Simulation summary

| Crystal | Space group | Case | Method | Remark | Result |
|---|---|---|---|---|---|
| La5Ir2Zn5 | C2/m, No. 12 | (100) facet, 5.7 Å film | r2SCAN+D3(BJ)-ATM | - | density of states within about 0.2 eV of the Fermi level 0.709 states/eV per atom |
| LaPt3Al2 | Cmcm, No. 63 | (110) facet, 19.0 Å film | rev-vdW-DF2 | doubtful: it includes the strain energy of another functional's geometry | surface energy 1.72 J/m² |
| beta-As2Te3 | R-3m | sheet, 2 layers | MS2 | - | mean electron mass 0.06 electron masses |
| Pd5Ni | P4/mmm, No. 123 | - | LDA | - | density of states within about 0.2 eV of the Fermi level 1.922 states/eV per atom; spin polarisation near the Fermi level -32.12 %; largest spin moment on one atom 0.833 μB |
| L12 Pt3Ag | Pm-3m, No. 221 | (311) facet, 3.6 Å film | HSEsol | doubtful: it includes the strain energy of another functional's geometry | surface energy 1.87 J/m² |
| w-BN | P63mc | Cr substituting for B, 1 in 24 | r2SCAN | - | net spin moment of the cell 3 μB; largest spin moment on one atom 2.729 μB |
| GdFeO3-type lanthanum titanium trioxide | - | Se(O) (4-fold site), 1 in 24 | r2SCAN+D3(BJ)-ATM | - | density of states within about 0.4 eV of the Fermi level 0.475 states/eV per atom |
| TiVPd4 | C2/m, No. 12 | - | optPBE-vdW | doubtful: it includes the strain energy of another functional's geometry | energy of mixing from VPd2 and TiPd2 in the Immm structure 11.63 meV/atom |
| AlSiO3 | - | slab cut parallel to the (10-10) plane, about 8 Å thick (on the ordered crystal's own axes), with S for the outermost O | mBEEF | - | electron affinity 2.59 eV |
| SrPtCuGa2 | Cmme, No. 67 | Al(Ga) (5-fold site), 1 in 12 | r2SCAN | - | substitution energy 0.15 eV |
| CsCaSbCl6 | P312 | (11-20) surface, 10.5 Å film | PBEsol+D3(BJ) | - | ionization potential 6.67 eV |
| InGa3AlP5 | Imm2, No. 44 | - | PET-MAD-S 1.6 (machine-learned potential) | - | elastic Debye temperature 402.6 K |
| ReCr2O6 | P4_2/mnm, No. 136 | (101) facet, 8.0 Å film | HSE06 | - | net moment 0.78 μB per atom |
| Nb6AgHg3 | Amm2 | - | PBEsol | - | energy of formation 0.06 eV per atom |
| RhNi3 | Pmmn, No. 59 | - | PBEsol | - | density of states within about 0.2 eV of the Fermi level 1.417 states/eV per atom; spin polarisation near the Fermi level -61.75 %; shear modulus (Hill average) 84.97 GPa; Young's modulus (Hill average) 227.8 GPa; largest spin moment on one atom 0.804 μB; Poisson's ratio (Hill average) 0.340 |
| HfTaSSe3 | Pm, No. 6 | two-dimensional crystal, 2 layers | r2SCAN | doubtful | work function 5.02 eV |